Formula & Symmetry & Case & Method & Compression modulus [GPa] & measured \\
\hline
BaAg2S2 & P-3m1 & - & DFT-PBEsol & 62 & - \\
TiHf₂C₂N & P3̄m1 & - & MACE-MPA-0 (machine-learned potential) & 247 & - \\
Ga₇P₅As₂ & R3m & - & GFN1-xTB (tight binding) & 66 & - \\
MnCoPt3Ni3 & Pmm2 & - & PET-OMat-S (machine-learned potential) & 173 & - \\
rock-salt zirconium monocarbide & Fm3̄m & - & DFT-PBE & 230 & bulk modulus = 220 GPa (single crystal, 298 K) \\
AlIn₆P₅As₂ & I4mm & - & PET-OMAD-S (machine-learned potential) & 65 & - \\
PbK₄I₆ & Pbam & - & MACE-MPA-0 (machine-learned potential) & 9 & - \\
ordered Ge₀.₇₅Sn₀.₂₅ & Cm & - & GFN1-xTB (tight binding) & 68 & - \\
Ga₆P₅As & R3 & - & SevenNet-0 (machine-learned potential) & 72 & - \\
In2AlP2As & P3m1 & on the lattice of In2GaP2As & DFT-PBEsol & 68 & - \\
MnAs₂O₆ & P3̄1m & - & PET-OMat-S (machine-learned potential) & 130 & - \\
4H-SnS2 & P63mc & - & PBE+D3(BJ) & 35 & SnS2 (berndtite, P-3m1): bulk modulus = 29 GPa (single crystal, isothermal, linear P-V fit to 5 GPa, static compression) \\
Al₂Ru & I4/mmm & - & PET-OMat-S (machine-learned potential) & 167 & - \\
HfSnO₂S & P4/mmm & - & SevenNet-0 (machine-learned potential) & 129 & - \\
CSi₅ & P3m1 & - & PET-MAD-S 1.6 (machine-learned potential) & 105 & - \\
GaInB₂N₄ & P3m1 & - & PET-OMAD-S (machine-learned potential) & 216 & - \\